First-principles data

shorted FeCAP made of (111)-oriented Pca21 Hf0.5Zr0.5O2 and Ru(0001) electrodes, 6 cation layers thick, ordered cation sublattice, hcp Ru matched to the film's in-plane cell, single-domain model with abrupt interfaces, polarization taken relative to cubic fluorite, Ta-substituted first electrode plane at the top interface, polarization pointing toward that interface | TASK on r²SCAN+rVV10 geometries (remark: the same calculation in HSE06 missed its lab check; the film became distorted at an interface) | φ_Bn at the interface where P points from the electrode into the film 2.11 eV | n-type SBH (polarization into the interface) 1.50 eV | hole injection barrier at the electrode from which the polarization points away 3.21 eV | hole barrier height for polarization directed toward the interface 3.82 eV
shorted capacitor of wurtzite Al0.67Sc0.33N (0001) on Pt(111) and under W-ended WN(0001), 8 cation planes thick, ordered alloy with zigzag chains of the rarer cation, fcc Pt and NiAs-type WN strained to fit the film, abrupt single-domain model, polarized toward the top interface | TASK on r²SCAN+rVV10 geometries (remark: the same calculation in HSE06 missed its lab check) | φ_Bn at the interface where P points from the electrode into the film 2.29 eV | n-type SBH (polarization into the interface) 1.90 eV | hole injection barrier at the electrode from which the polarization points away 1.58 eV | hole barrier height for polarization directed toward the interface 1.98 eV
shorted FeCAP made of (001)-oriented Pca21 Hf0.5Zr0.5O2 and Mo(110) electrodes, 8 cation planes thick, ordered alloy, bcc Mo strained to fit the film, single domain, polarization counted from cubic fluorite, with Sn in place of all the outermost cations at its top interface, polarized toward the top interface | PBEsol with a finer k-mesh on r²SCAN+rVV10 geometries (remark: the same calculation in HSE06 missed its lab check; an interface reacted) | φ_Bn at the interface where P points from the electrode into the film 1.38 eV | n-type SBH (polarization into the interface) 1.52 eV | hole injection barrier at the electrode from which the polarization points away 2.68 eV | hole barrier height for polarization directed toward the interface 2.54 eV
orthorhombic (Pca2_1) Hf0.5Zr0.5O2(001) ferroelectric capacitor with O-terminated IrO2(100) electrodes at zero bias, 8 cation planes thick, ordered alloy, rutile IrO2 strained to fit the film, abrupt single-domain model, polarization counted from cubic fluorite, with 1/2 O added for each outermost cation at its top interface, polarized toward the top interface | HSE06 band edges on the r²SCAN+rVV10 line-up (remark: this method missed its lab check; an electrode reconstructed) | φ_Bn at the interface where P points from the electrode into the film 4.15 eV | n-type SBH (polarization into the interface) 4.87 eV | hole injection barrier at the electrode from which the polarization points away 1.66 eV | hole barrier height for polarization directed toward the interface 0.94 eV
short-circuited SrRuO3/PbTiO3/SrRuO3 (001) capacitor with a tetragonal P4mm film and SrO-terminated electrodes, film of 17 cation layers ending in TiO2, SrRuO3 (cubic perovskite) electrodes matched to the film's in-plane lattice, ideal abrupt monodomain model, Nb substituted for every terminal cation at the top interface, polarized toward the bottom interface | HSE06 band edges on the r²SCAN+rVV10 line-up (remark: this method missed its lab check; sensitive to the k-mesh; carriers spilled into the film in r2SCAN+rVV10, so barriers and fields reflect a pinned band edge, not the interface; electrons in the film probably pin an interface's barrier) | φ_Bn at the interface where P points from the electrode into the film 0.71 eV | n-type SBH (polarization into the interface) 0.18 eV | hole injection barrier at the electrode from which the polarization points away 2.19 eV | hole barrier height for polarization directed toward the interface 2.72 eV
parallel-plate capacitor of wurtzite-type Al0.86B0.14N(0001) with both Cu(111) plates grounded, 8 cation layers thick, ordered alloy with minority cations in zigzag chains, fcc Cu strained to match the film, abrupt interfaces, single domain | HSE06 band edges on the r²SCAN+rVV10 line-up (remark: this method missed its lab check; the electrode is strained by up to 6.1%) | φ_Bn at the interface where P points from the electrode into the film 3.82 eV | n-type SBH (polarization into the interface) 3.21 eV | hole injection barrier at the electrode from which the polarization points away 2.06 eV | hole barrier height for polarization directed toward the interface 2.67 eV
a shorted capacitor of tetragonal (P4mm) PbTiO3 (001) between Rh(001) electrodes, 16 cation planes thick, ending in TiO2 below and PbO above, fcc Rh strained to fit the film, abrupt single-domain model, polarized away from the top interface | PBEsol on r²SCAN+rVV10 geometries (remark: the same calculation in HSE06 missed its lab check; carriers spilled into the film in r2SCAN+rVV10, so barriers and fields reflect a pinned band edge, not the interface) | φ_Bn at the interface where P points from the electrode into the film 0.76 eV | n-type SBH (polarization into the interface) -0.39 eV | hole injection barrier at the electrode from which the polarization points away 0.86 eV | hole barrier height for polarization directed toward the interface 2.02 eV
wurtzite Ga0.67Sc0.33N(0001) film sandwiched between N-terminated ZrN(111) electrodes under short-circuit conditions, 8-cation-plane alloy slab with ordered zigzag chains of the minor cation, ZrN in the NaCl structure epitaxially strained to the slab, atomically abrupt contacts, no domain walls | PBEsol with a finer k-mesh on r²SCAN+rVV10 geometries (remark: the same calculation in HSE06 missed its lab check; an electrode reconstructed) | φ_Bn at the interface where P points from the electrode into the film 2.64 eV | n-type SBH (polarization into the interface) 1.23 eV | hole injection barrier at the electrode from which the polarization points away 0.33 eV | hole barrier height for polarization directed toward the interface 1.74 eV
a shorted capacitor of polar (Pca21) Hf0.5Zr0.5O2 (001) between Ti-ended TiN(111) electrodes, 8 cation planes thick, ordered alloy, rock-salt TiN strained to fit the film, abrupt single-domain model, polarization counted from cubic fluorite, with 1/2 O removed and 1/2 F added for each outermost cation at its top interface, polarized toward the top interface | spin-polarized r²SCAN+rVV10 on geometries relaxed without spin (remark: the same calculation in HSE06 missed its lab check) | φ_Bn at the interface where P points from the electrode into the film 0.87 eV | n-type SBH (polarization into the interface) 0.77 eV | hole injection barrier at the electrode from which the polarization points away 3.75 eV | hole barrier height for polarization directed toward the interface 3.85 eV
orthorhombic (Pca2_1) ZrO2(001) ferroelectric capacitor with Ti-terminated TiN(111) electrodes at zero bias, 8 cation planes thick, rock-salt TiN strained to fit the film, abrupt single-domain model, polarization counted from cubic fluorite, with 1/2 O removed for each outermost cation at its top interface, polarized away from the top interface | LDA on r²SCAN+rVV10 geometries (remark: the same calculation in HSE06 missed its lab check) | φ_Bn at the interface where P points from the electrode into the film 0.66 eV | n-type SBH (polarization into the interface) 0.53 eV | hole injection barrier at the electrode from which the polarization points away 3.18 eV | hole barrier height for polarization directed toward the interface 3.31 eV
short-circuited Pd(001)/PbZr0.5Ti0.5O3(001)/Pd(001) capacitor with a tetragonal P4mm film, 16 cation planes thick, ending in (Zr,Ti)O2 below and PbO above, ordered alloy, fcc Pd strained to fit the film, single domain, polarized away from the top interface | r²SCAN+rVV10 (remark: the same calculation in HSE06 missed its lab check; an interface reacted) | φ_Bn at the interface where P points from the electrode into the film 1.74 eV | n-type SBH (polarization into the interface) 0.56 eV | hole injection barrier at the electrode from which the polarization points away 1.07 eV | hole barrier height for polarization directed toward the interface 2.25 eV
short-circuited Ti(0001)/wurtzite Al0.86Sc0.14N(0001)/Ti(0001) capacitor, single-domain film 8 cation planes thick, less abundant cation ordered in zigzag chains, hexagonal close-packed titanium strained to match the film | spin-polarized r²SCAN+rVV10 on geometries relaxed without spin (remark: the same calculation in HSE06 missed its lab check; an interface reacted) | φ_Bn at the interface where P points from the electrode into the film 0.80 eV | n-type SBH (polarization into the interface) 1.92 eV | hole injection barrier at the electrode from which the polarization points away 3.11 eV | hole barrier height for polarization directed toward the interface 1.99 eV
parallel-plate capacitor of wurtzite-type Al0.67Sc0.33N(0001) with both Pt(111) plates grounded, 8 cation planes thick, ordered alloy (minority cations in zigzag chains), epitaxially strained fcc Pt, ideally abrupt interfaces, single polar domain, Mo as the top electrode's first atomic plane, P up, toward the top interface | PBEsol with a finer k-mesh on r²SCAN+rVV10 geometries (remark: the same calculation in HSE06 missed its lab check; an electrode reconstructed) | φ_Bn at the interface where P points from the electrode into the film 1.49 eV | n-type SBH (polarization into the interface) 1.21 eV | hole injection barrier at the electrode from which the polarization points away 1.26 eV | hole barrier height for polarization directed toward the interface 1.54 eV
shorted FeCAP made of (001)-oriented Pca21 Hf0.5Zr0.5O2 and W(110) electrodes, 8 cation planes thick, ordered alloy, bcc W strained to fit the film, single domain, polarization counted from cubic fluorite, with Ga in place of all the outermost cations and 1/2 O removed for each outermost cation at its top interface, polarized toward the top interface | RPBE on r²SCAN+rVV10 geometries (remark: the same calculation in HSE06 missed its lab check; an interface reacted) | φ_Bn at the interface where P points from the electrode into the film 1.37 eV | n-type SBH (polarization into the interface) 1.70 eV | hole injection barrier at the electrode from which the polarization points away 2.77 eV | hole barrier height for polarization directed toward the interface 2.45 eV
parallel-plate capacitor of wurtzite-type Al0.75Y0.25N(0001) with both Mo(110) plates grounded, 8 cation planes, ordered, zigzag minority-cation chains, bcc Mo matched to film, single domain | PBEsol with a finer k-mesh on r²SCAN+rVV10 geometries (remark: the same calculation in HSE06 missed its lab check; the electrode is strained by up to 5.1%; an interface reacted) | φ_Bn at the interface where P points from the electrode into the film 0.58 eV | n-type SBH (polarization into the interface) 1.26 eV | hole injection barrier at the electrode from which the polarization points away 2.15 eV | hole barrier height for polarization directed toward the interface 1.48 eV
wurtzite Al0.86B0.14N(0001) capacitor with shorted WSi2(110) electrodes, 8 cation planes thick, ordered alloy with zigzag chains of the rarer cation, tetragonal WSi2 strained to fit the film, single domain | PBEsol on r²SCAN+rVV10 geometries (remark: the same calculation in HSE06 missed its lab check; an interface reacted) | φ_Bn at the interface where P points from the electrode into the film 2.57 eV | n-type SBH (polarization into the interface) 2.12 eV | hole injection barrier at the electrode from which the polarization points away 1.81 eV | hole barrier height for polarization directed toward the interface 2.27 eV
wurtzite ZnO(0001) film sandwiched between Zr-terminated ZrN(111) electrodes under short-circuit conditions, B1-phase ZrN strained in plane to the film's lattice parameters, 8 cation layers in the film, monodomain | r²SCAN+rVV10 (remark: the same calculation in HSE06 missed its lab check; an interface reacted; sensitive to the k-mesh; a band edge is near the Fermi level in r2SCAN+rVV10, so carriers may spill into the film) | φ_Bn at the interface where P points from the electrode into the film -0.08 eV | n-type SBH (polarization into the interface) -0.13 eV | hole injection barrier at the electrode from which the polarization points away 1.27 eV | hole barrier height for polarization directed toward the interface 1.31 eV
shorted FeCAP made of (111)-oriented Pca21 HfO2 and Ru(0001) electrodes, 6 cation planes thick, hcp Ru strained to fit the film, abrupt single-domain model, polarization counted from cubic fluorite, with 1/2 N added for each outermost cation at its top interface, polarized away from the top interface | PBEsol on r²SCAN+rVV10 geometries (remark: the same calculation in HSE06 missed its lab check) | φ_Bn at the interface where P points from the electrode into the film 2.16 eV | n-type SBH (polarization into the interface) 2.01 eV | hole injection barrier at the electrode from which the polarization points away 2.19 eV | hole barrier height for polarization directed toward the interface 2.34 eV
PbZr0.5Ti0.5O3(001) thin-film capacitor (polar tetragonal P4mm phase) with TiN(001) electrodes at zero bias (short circuit), 17 cation planes thick, ending in (Zr,Ti)O2, ordered alloy, rock-salt TiN strained to fit the film, abrupt single-domain model | HSE06 band edges on the r²SCAN+rVV10 line-up (remark: this method missed its lab check; the electrode is strained by up to 5.5%; carriers spilled into the film in r2SCAN+rVV10, so barriers and fields reflect a pinned band edge, not the interface) | φ_Bn at the interface where P points from the electrode into the film 0.51 eV | n-type SBH (polarization into the interface) -0.06 eV | hole injection barrier at the electrode from which the polarization points away 3.02 eV | hole barrier height for polarization directed toward the interface 3.59 eV
shorted capacitor of tetragonal (P4mm) PbZr0.5Ti0.5O3 (001) between Ru(0001) electrodes, 11 cation planes thick, ending in PbO, ordered alloy, hcp Ru strained to fit the film, single domain | HSE06 band edges on the r²SCAN+rVV10 line-up (remark: this method missed its lab check; an interface reacted) | φ_Bn at the interface where P points from the electrode into the film 1.05 eV | n-type SBH (polarization into the interface) 1.71 eV | hole injection barrier at the electrode from which the polarization points away 2.47 eV | hole barrier height for polarization directed toward the interface 1.81 eV
parallel-plate capacitor of wurtzite-type Ga0.67Sc0.33N(0001) with both W(110) plates grounded, 8 cation planes, ordered, zigzag minority-cation chains, bcc W matched to film, single domain | RPBE on r²SCAN+rVV10 geometries (remark: the same calculation in HSE06 missed its lab check; an interface reacted) | φ_Bn at the interface where P points from the electrode into the film 0.99 eV | n-type SBH (polarization into the interface) 1.63 eV | hole injection barrier at the electrode from which the polarization points away 2.18 eV | hole barrier height for polarization directed toward the interface 1.54 eV
short-circuited Ir(001)/PbTiO3(001)/Ir(001) capacitor with a tetragonal P4mm film, 16 cation planes thick, ending in TiO2 below and PbO above, fcc Ir strained to fit the film, abrupt single-domain model, polarized toward the top interface | LDA on r²SCAN+rVV10 geometries (remark: the same calculation in HSE06 missed its lab check) | φ_Bn at the interface where P points from the electrode into the film 0.48 eV | n-type SBH (polarization into the interface) 0.72 eV | hole injection barrier at the electrode from which the polarization points away 1.18 eV | hole barrier height for polarization directed toward the interface 0.94 eV
a shorted capacitor of tetragonal (P4mm) PbZr0.5Ti0.5O3 (001) between Cr(001) electrodes, 17 cation planes thick, ending in (Zr,Ti)O2, ordered alloy, bcc Cr strained to fit the film, abrupt single-domain model | r²SCAN+rVV10 (remark: the same calculation in HSE06 missed its lab check; carriers spilled into the film in r2SCAN+rVV10, so barriers and fields reflect a pinned band edge, not the interface) | φ_Bn at the interface where P points from the electrode into the film 0.65 eV | n-type SBH (polarization into the interface) -0.07 eV | hole injection barrier at the electrode from which the polarization points away 2.16 eV | hole barrier height for polarization directed toward the interface 2.89 eV
a shorted capacitor of wurtzite Al0.86B0.14N (0001) between Mo(111) electrodes, 8 cation planes thick, ordered alloy with zigzag chains of the rarer cation, bcc Mo strained to fit the film, abrupt single-domain model | TASK on r²SCAN+rVV10 geometries (remark: the same calculation in HSE06 missed its lab check) | φ_Bn at the interface where P points from the electrode into the film 3.99 eV | n-type SBH (polarization into the interface) 3.08 eV | hole injection barrier at the electrode from which the polarization points away 2.09 eV | hole barrier height for polarization directed toward the interface 2.99 eV
metal–ferroelectric–metal stack (Pca2_1 Hf0.5Zr0.5O2 (001) film, HfN (001) electrodes, short-circuited), abrupt monodomain MFM stack, ordered alloy of 8 cation layers, rs-HfN strained to the ferroelectric's lattice, P with respect to cubic fluorite | LDA on r²SCAN+rVV10 geometries (remark: the same calculation in HSE06 missed its lab check; the film became distorted at an interface) | φ_Bn at the interface where P points from the electrode into the film 1.78 eV | n-type SBH (polarization into the interface) 0.84 eV | hole injection barrier at the electrode from which the polarization points away 2.20 eV | hole barrier height for polarization directed toward the interface 3.14 eV
a shorted capacitor of wurtzite AlN (0001) between Ti-ended TiN(111) electrodes, 8 cation planes thick, rock-salt TiN strained to fit the film, abrupt single-domain model, with 1/3 N added for each outermost cation at its top interface, polarized toward the top interface | RPBE on r²SCAN+rVV10 geometries (remark: the same calculation in HSE06 missed its lab check) | φ_Bn at the interface where P points from the electrode into the film 1.84 eV | n-type SBH (polarization into the interface) 2.68 eV | hole injection barrier at the electrode from which the polarization points away 2.52 eV | hole barrier height for polarization directed toward the interface 1.69 eV
a shorted capacitor of polar (Pca21) HfO2 (001) between W(110) electrodes, 8 cation planes thick, bcc W strained to fit the film, abrupt single-domain model, polarization counted from cubic fluorite, with 1/2 H added for each outermost cation at its top interface, polarized toward the top interface | HSE06 band edges on the r²SCAN+rVV10 line-up (remark: this method missed its lab check) | φ_Bn at the interface where P points from the electrode into the film 2.29 eV | n-type SBH (polarization into the interface) 2.62 eV | hole injection barrier at the electrode from which the polarization points away 3.86 eV | hole barrier height for polarization directed toward the interface 3.53 eV
a shorted capacitor of polar (Pca21) Hf0.5Zr0.5O2 (001) between Si-ended CoSi2(001) electrodes, 8 cation planes thick, ordered alloy, fluorite-type CoSi2 strained to fit the film, abrupt single-domain model, polarization counted from cubic fluorite, with 1/2 O added for each outermost cation at its top interface, polarized toward the top interface | PBEsol on r²SCAN+rVV10 geometries (remark: the same calculation in HSE06 missed its lab check; the electrode is strained by up to 5.1%) | φ_Bn at the interface where P points from the electrode into the film 1.22 eV | n-type SBH (polarization into the interface) 0.88 eV | hole injection barrier at the electrode from which the polarization points away 2.80 eV | hole barrier height for polarization directed toward the interface 3.14 eV
wurtzite Ga0.67Sc0.33N(0001) film sandwiched between Ru-terminated RuAl(001) electrodes under short-circuit conditions, film 8 cation planes thick, ordered alloy with zigzag chains of the rarer cation, CsCl-type RuAl electrodes strained to fit it, single polarization domain | r²SCAN+rVV10 (remark: the same calculation in HSE06 missed its lab check; an interface reacted) | φ_Bn at the interface where P points from the electrode into the film 1.74 eV | n-type SBH (polarization into the interface) 1.18 eV | hole injection barrier at the electrode from which the polarization points away 1.73 eV | hole barrier height for polarization directed toward the interface 2.29 eV
wurtzite AlN(0001) capacitor with shorted TaC(110) electrodes, 8 cation layers thick, rock-salt TaC strained to match the film, abrupt interfaces, single domain | LDA on r²SCAN+rVV10 geometries (remark: the same calculation in HSE06 missed its lab check; an electrode reconstructed) | φ_Bn at the interface where P points from the electrode into the film 2.34 eV | n-type SBH (polarization into the interface) 2.23 eV | hole injection barrier at the electrode from which the polarization points away 1.98 eV | hole barrier height for polarization directed toward the interface 2.09 eV
wurtzite Al0.86Sc0.14N(0001) sandwiched between short-circuited N-terminated WN(0001) electrodes, single-domain ordered alloy film of 8 cation planes, less abundant cation in zigzag chains, atomically sharp contacts to NiAs-type WN strained to the film | RPBE on r²SCAN+rVV10 geometries (remark: the same calculation in HSE06 missed its lab check; an electrode reconstructed) | φ_Bn at the interface where P points from the electrode into the film 2.73 eV | n-type SBH (polarization into the interface) 3.01 eV | hole injection barrier at the electrode from which the polarization points away 0.82 eV | hole barrier height for polarization directed toward the interface 0.54 eV
MIM capacitor of t-phase (P42/nmc) HfO2 (100) with its Ta-terminated TaN(111) top and bottom electrodes shorted, 8-cation-plane film at the polar phase's lattice, pseudocubic indices, 4-fold axis in-plane ∥ the polar phase's long axis, rock-salt TaN strained to fit the film, abrupt single-domain | LDA on r²SCAN+rVV10 geometries (remark: the same calculation in HSE06 missed its lab check; an electrode reconstructed) | mean electron SBH of the two contacts 0.63 eV | hole barrier height averaged over both interfaces 3.87 eV